{"formula": "CsLi2LaI6", "sg": "R-3, no. 148", "xc": "r2SCAN shifted to the HSE06 gap+SOC", "static index of refraction (electronic only)": 1.81, "electronic dielectric constant": 3.26, "refractive index at a wavelength of 589 nm": 1.85, "Δn (long-wavelength limit)": 0.024, "birefringence at a wavelength of 589 nm": 0.030, "Abbe value": 23}